First-principles data

Q: What does HSE06 give for the point defect Ba_K in cubic CsK2Sb?
A: The E(0/1+) - E_VBM is 1.76 eV and the E_CBM - E(0/1+) is 0.01 eV.

Task: estimate the r²SCAN+rVV10 result for the (001) surface of AgMg2GaTe4 (I-42m) (ending in half a plane of Mg over 2 Te).
Answer: specific surface energy 0.5 J m⁻²